DFT results

SiH2CH3 on Si-terminated Mo3Si(110) with 17.7 Mo atoms per nm² preadsorbed (cell cross-section 1.35 nm^2) was studied in rev-vdW-DF2 (remark: an adsorbed state may be short-lived), where its shortest Si-Mo distance (adsorbate Si, surface Mo) equals 2.56 Å, its shortest H-Mo distance (adsorbate H, surface Mo) equals 1.89 Å, its r(C–H) within the adsorbate equals 1.10 Å, its r(C–Si) within the adsorbate equals 1.90 Å and its max. Si-H bond length (adsorbate) equals 1.66 Å.